Calculated properties

| crystal | space group | method | shear modulus μ [GPa] | Young's modulus (Y) [GPa] |
|---|---|---|---|---|
| antiperovskite CuCo3N | - | r2SCAN meta-GGA | 100 | 260 |
| Cr3Ge | Pm-3n | r2SCAN meta-GGA | 105 | 212 |
| SrCu2Ga3 | Cmcm | r2SCAN meta-GGA | 50 | 123 |
| orthorhombic Pd4Sr3Sb4 | Immm | r2SCAN meta-GGA | 37 | 96 |
| orthorhombic TaBSe | Cmcm | r2SCAN+rVV10 | 53 | 131 |
| hexagonal NaBC | P63/mmc | r2SCAN meta-GGA | 119 | 280 |
| Na12Co4GeO4(CO3)4(PO4)3 | P1 | r2SCAN+U | 22 | 59 |
| chalcopyrite lithium gallium diselenide | - | r2SCAN+rVV10 | 19 | 50 |
| triclinic CaBi6O20P4 | P-1 | r2SCAN+rVV10 | 43 | 110 |
| trigonal TaGeSi | P3212 | r2SCAN meta-GGA | 137 | 327 |
| Co4Ir5 | Immm | r2SCAN meta-GGA | 137 | 354 |
| trigonal Ta2Sr4O9 | P-3c1 | r2SCAN+rVV10 | 43 | 115 |
| Sc3TlB | Pm-3m | r2SCAN meta-GGA | 61 | 147 |
| antiperovskite Nd3InN | Pm-3m | r2SCAN meta-GGA | 57 | 138 |
| cubic spinel cadmium indium oxide | - | r2SCAN+rVV10 | 46 | 126 |
| SnSc2C MAX phase | - | r2SCAN meta-GGA | 69 | 168 |
| orthorhombic NiYGe | Pnma | r2SCAN meta-GGA | 64 | 161 |
| triclinic Cr8ScY7Te8O48 | P-1 | r2SCAN+U | 81 | 208 |
| monoclinic RhCd15O8Te8 | C2 | r2SCAN meta-GGA | 15 | 41 |
| orthorhombic FeCu8Sr7O16 | Fmm2 | r2SCAN+U | 63 | 158 |
| vacancy-ordered double perovskite cesium hexaiodohafnate | - | r2SCAN meta-GGA | 6 | 14 |
| Ga4TeSe3 | P63mc | r2SCAN meta-GGA | 14 | 35 |
| WPt2 | Immm | r2SCAN meta-GGA | 148 | 384 |
| monoclinic KSbP2S6 | P21 | r2SCAN+rVV10 | 11 | 27 |
| cubic samarium monobismuthide (SmBi) | Fm-3m | r2SCAN+rVV10 | 36 | 89 |
| trigonal HgBi16Sr7O48 | P-31m | DFT (PBEsol) | 32 | 86 |
| GaNaGe2O6 pyroxene | - | r2SCAN+rVV10 | 54 | 139 |
| trigonal Cd4CaS5 | P3m1 | r2SCAN meta-GGA | 11 | 32 |
| CsSmSiS4 | P212121 | r2SCAN+rVV10 | 14 | 37 |
| hexagonal GaZn2O2N | P63mc | r2SCAN meta-GGA | 62 | 166 |
| tetragonal Hg3Sr5 | I4/mcm | r2SCAN meta-GGA | 7 | 20 |
| orthorhombic BiAc2Te | Pmmn | r2SCAN meta-GGA | 26 | 68 |